Calculated properties

1. Co substituting for Al at the Σ3 (112)[1-10] symmetric tilt grain boundary in RuAl with the CsCl structure, solute concentration at the boundary of 1 atom/0.87 nm²: PBEsol (remark: not checked against measurements) Rice-Wang strengthening energy per solute atom (positive = strengthening, negative = embrittling), solute left at its as-cleaved site 0.44 eV
2. zinc-blende GeSi, Mn_{Ge} defect, neutral defect with 3 unpaired electrons, host modeled as ordered: r²SCAN (remark: rough, as its electronic state depends on the k-points) dNN(Mn–Si) 2.39 Å, Mn–Si stretching force constant for the nearest Si atom 7.6 eV/Å², interatomic distance r between Mn and its 2nd–4th closest Si atoms 2.42 Å, bond-stretching force constant between manganese and each of its 2nd to 4th closest silicon atoms 5.9 eV/Å²
3. Al3O3N glass, one H2 molecule: r2SCAN+rVV10 (remark: not checked against measurements; a learned potential made the glass; for the intact gas, which may also react with the glass) median permeation barrier over 5 cells (highest point on the lowest-barrier path through the glass, relative to the free gas) 2.21 eV, permeation barrier including zero-point energy, from the gas phase to the top of the easiest path through the glass (median over 5 cells) 2.42 eV, activation energy for diffusion, from the most stable site to the top of the easiest path through the glass (median of 5 cells) 1.90 eV, E_diff incl. ZPE (top of easiest path through the glass vs. lowest site, median of 5 cells) 1.95 eV
4. rhombohedral ZnInGaO4 (IGZO) (No. 160), Sc_{In} defect, ordered model, charge q = 0, n_def = 1×10²⁰ cm⁻³: r2SCAN + T-matrix and Boltzmann transport (remark: this method missed its lab check; the real, disordered material conducts heat much less well) average inverse relaxation time for phonon-defect scattering at 0.5 THz (force-constant change ΔK only) 0.00017 ns⁻¹, average inverse relaxation time for phonon-defect scattering at 1 THz (force-constant change ΔK only) 0.0028 ns⁻¹, average inverse relaxation time for phonon-defect scattering at 1.5 THz (force-constant change ΔK only) 0.021 ns⁻¹, average inverse relaxation time for phonon-defect scattering at 2 THz (force-constant change ΔK only) 0.17 ns⁻¹, average inverse relaxation time for phonon-defect scattering at 3 THz (force-constant change ΔK only) 12 ns⁻¹, average inverse relaxation time for phonon-defect scattering at 4 THz (force-constant change ΔK only) 8.9 ns⁻¹